HSE06 run on H_i near the SiO2/4H-SiC(1-100) interface, depth of 0.9 Å in amorphous SiO2 from interface 1, 1 O neighbor(s) in charge state +1, 1 O neighbor(s) in charge state -1 (remark: one site in one model; a metastable level; the H stays a proton, with its electrons on the stack's own atoms; this method missed its lab check; includes rebonding) finished: vertical (0 → +1) level relative to the valence band maximum of 4H-SiC = 0.06 eV, relaxation energy after the vertical transition from charge 0 to +1 = 1.66 eV, ΔQ (+1/0) = 4.6 amu^½ Å